Simulation summary

r²SCAN+rVV10 predicts that the (101) surface of Se3S (C2) has a surface energy per unit area of 0.21 J/m2. r²SCAN+rVV10 predicts that a (11-1) slab of Ag11MnGeAs3Se16 (Cm, monoclinic) (remark: may be polar) has a surface energy per unit area of 0.41 J/m2. r2SCAN meta-GGA gives the (10-13) surface of Mo5Ga (P-3m1) a surface energy per unit area of 2.80 J/m2. r2SCAN meta-GGA gives the (001) surface of Ta2O5 (I-4m2) (remark: may be polar) a surface energy per unit area of 1.39 J/m2. r2SCAN meta-GGA predicts that a (11-21) slab of CsZnP (P6_3/mmc, hexagonal) has a surface energy per unit area of 0.34 J/m2. r2SCAN meta-GGA gives the (10-12) surface of NiAs-type MgSe (P63/mmc) a surface energy per unit area of 0.63 J/m2. r²SCAN+rVV10 gives a (104) slab of TeO2 (P4_12_12, tetragonal) a surface energy per unit area of 0.45 J/m2. r2SCAN meta-GGA predicts that the (110) surface of Pt4Au3In (P4/mmm) has a surface energy per unit area of 1.28 J/m2.